Simulation summary

rhombohedral tin zinc selenide (SnZnSe2) [R3m, No. 160] was studied in rev-vdW-DF2, where its lowest optical-branch frequency at the BZ center (negative for an imaginary mode) equals 34.98 1/cm.